AgZn2InTe4 (I-42m) was studied in r2SCAN+rVV10, where its principal EFG component Vzz at the Ag site equals -0.84 ×10²¹ V/m², its η of the EFG at Ag equals 0.00, its principal EFG component Vzz at the Zn site equals 0.92 ×10²¹ V/m², its η of the EFG at Zn equals 0.00, its modulus of the zinc nuclear quadrupole coupling e²Qq/h equals 2.73 MHz and its highest Zn NQR frequency equals 0.818 MHz. Within r2SCAN, Al1 Ni6 Pd1 (P4/mmm, tetragonal) is found to have a principal EFG component Vzz at the Pd site of -1.87 ×10²¹ V/m², a η of the EFG at Pd of 0.00, a modulus of the palladium nuclear quadrupole coupling e²Qq/h of 29.8 MHz, a highest Pd NQR frequency of 8.95 MHz, a principal EFG component Vzz at the Al site of -0.33 ×10²¹ V/m² and a η of the EFG at Al of 0.00. Sb1 Y1 Zr1 (P4/nmm, tetragonal) was studied in r2SCAN+rVV10, where its principal EFG component Vzz at the Y site equals -4.92 ×10²¹ V/m², its η of the EFG at Y equals 0.00, its principal EFG component Vzz at the Zr site equals 2.26 ×10²¹ V/m², its η of the EFG at Zr equals 0.00, its modulus of the zirconium nuclear quadrupole coupling e²Qq/h equals 9.61 MHz and its highest Zr NQR frequency equals 2.88 MHz. PuH2Br6 (C2/c) was studied in r2SCAN+rVV10, where its principal EFG component Vzz at the H site equals 1.84 ×10²¹ V/m², its η of the EFG at H equals 0.01, its modulus of the hydrogen nuclear quadrupole coupling e²Qq/h equals 0.127 MHz and its highest H NQR frequency equals 0.096 MHz. Within r2SCAN, N4 P1 Tb1 Zn2 (I-42m, tetragonal) is found to have a principal EFG component Vzz at the Zn site of 7.97 ×10²¹ V/m², a η of the EFG at Zn of 0.00, a modulus of the zinc nuclear quadrupole coupling e²Qq/h of 23.5 MHz, a highest Zn NQR frequency of 7.05 MHz, a principal EFG component Vzz at the P site of 0.95 ×10²¹ V/m² and a η of the EFG at P of 0.00. Within r2SCAN+rVV10, Ga1 Rh1 Sr2 (R3m, rhombohedral) is found to have a principal EFG component Vzz at the Rh site of 3.80 ×10²¹ V/m², a η of the EFG at Rh of 0.00, a principal EFG component Vzz at the Ga site of 9.80 ×10²¹ V/m², a η of the EFG at Ga of 0.00, a modulus of the gallium nuclear quadrupole coupling e²Qq/h of 40.5 MHz and a highest Ga NQR frequency of 20.3 MHz. Within r2SCAN+U, Co1 Mg14 Mn1 O16 (Pmmm, orthorhombic) is found to have a principal EFG component Vzz at the Co site of 10.6 ×10²¹ V/m², a η of the EFG at Co of 0.42, a modulus of the cobalt nuclear quadrupole coupling e²Qq/h of 108 MHz, a highest Co NQR frequency of 22.8 MHz, a principal EFG component Vzz at the Mn site of -1.82 ×10²¹ V/m² and a η of the EFG at Mn of 0.09. Ir2 Si1 Y1 (I4_1/amd, tetragonal) was studied in r2SCAN, where its principal EFG component Vzz at the Y site equals -3.15 ×10²¹ V/m², its η of the EFG at Y equals 0.22, its principal EFG component Vzz at the Si site equals -2.76 ×10²¹ V/m² and its η of the EFG at Si equals 0.10. Within r2SCAN+rVV10, C13H10CdCl2N6 (P-1, triclinic) is found to have a principal EFG component Vzz at the Cd site of -8.23 ×10²¹ V/m² and a η of the EFG at Cd of 0.56. Within r2SCAN, FeV2Se4 (Cm) is found to have a principal EFG component Vzz at the Fe site of -5.98 ×10²¹ V/m² and a η of the EFG at Fe of 0.04. Ag1 Ga1 Mg2 S4 (I-42m, tetragonal) was studied in r2SCAN, where its principal EFG component Vzz at the Ag site equals 4.81 ×10²¹ V/m², its η of the EFG at Ag equals 0.00, its principal EFG component Vzz at the Mg site equals 0.29 ×10²¹ V/m², its η of the EFG at Mg equals 0.00, its modulus of the magnesium nuclear quadrupole coupling e²Qq/h equals 1.38 MHz and its highest Mg NQR frequency equals 0.415 MHz. Cd1 Cl1 O3 V1 (Pnma, orthorhombic) was studied in r2SCAN, where its principal EFG component Vzz at the Cd site equals -2.22 ×10²¹ V/m², its η of the EFG at Cd equals 0.79, its principal EFG component Vzz at the V site equals 2.92 ×10²¹ V/m², its η of the EFG at V equals 0.49, its modulus of the vanadium nuclear quadrupole coupling e²Qq/h equals 3.68 MHz and its highest V NQR frequency equals 0.768 MHz. Mn1 O6 Rh1 V1 (P-31c, trigonal) was studied in r2SCAN+U, where its principal EFG component Vzz at the Mn site equals -0.84 ×10²¹ V/m², its η of the EFG at Mn equals 0.21, its modulus of the manganese nuclear quadrupole coupling e²Qq/h equals 6.69 MHz, its highest Mn NQR frequency equals 1.99 MHz, its principal EFG component Vzz at the Rh site equals -4.16 ×10²¹ V/m² and its η of the EFG at Rh equals 0.02. Within r2SCAN, BiMnPa2O8 (I-4) is found to have a principal EFG component Vzz at the Bi site of 16.6 ×10²¹ V/m², a η of the EFG at Bi of 0.00, a modulus of the bismuth nuclear quadrupole coupling e²Qq/h of 169 MHz, a highest Bi NQR frequency of 28.2 MHz, a principal EFG component Vzz at the Mn site of -5.22 ×10²¹ V/m² and a η of the EFG at Mn of 0.00. Rb2Ce2PaSe6 (C2/m) was studied in r2SCAN+rVV10, where its principal EFG component Vzz at the Rb site equals -3.68 ×10²¹ V/m², its η of the EFG at Rb equals 0.13, its modulus of the rubidium nuclear quadrupole coupling e²Qq/h equals 11.9 MHz and its highest Rb NQR frequency equals 5.95 MHz. FrLiMnSe2 (I-4m2) was studied in r2SCAN+rVV10, where its principal EFG component Vzz at the Mn site equals 2.36 ×10²¹ V/m², its η of the EFG at Mn equals 0.00, its modulus of the manganese nuclear quadrupole coupling e²Qq/h equals 18.8 MHz, its highest Mn NQR frequency equals 5.64 MHz, its principal EFG component Vzz at the Se site equals 7.27 ×10²¹ V/m² and its η of the EFG at Se equals 0.70.